Calculated properties

Compound & System & Theory & Remark & ΔE$_{TS}$ relative to the clean surface (gas-phase reference for both) [eV] \\
\hline
CH$_{3}$CH$_{2}$OH(ads) → CH$_{3}$CHOH(ads) + H(ads) on Ru(0001) at a CH$_{2}$CHCHCH$_{2}$ precoverage of 2.0 nm⁻² & 1.02 nm² of surface per periodic cell & rev-vdW-DF2 & this method missed its lab check on clean surfaces' barriers; it binds differently on the clean surface & 0.31 \\